First-principles data

crystal	symmetry	method	electron mean free path λ at 300 K (r2SCAN) [nm]
Cu6Zn6Al	I4/mmm	phonons alone in r²SCAN, at 300 K	17.6
SmNiC$_{2}$	Amm2	phonons alone in r²SCAN, at 300 K	3.8
KNaTaWO6	P4bm	phonons alone in r²SCAN, at 300 K	11.9
Dy3NiAl3Ge2	P-62m	phonons alone in r²SCAN, at 300 K	5.9
Dy$_{2}$Ni$_{2}$Pb	P4/mbm	phonons alone in r²SCAN, at 300 K	5.8
Mg$_{2}$HfB$_{6}$	P6/mmm	phonons alone in r²SCAN, at 300 K	15.6
DyCuZnAl$_{2}$	I4mm	phonons alone in r²SCAN, at 300 K	12.6
SrB$_{3}$C$_{3}$ clathrate	-	phonons alone in r²SCAN, at 300 K	3.6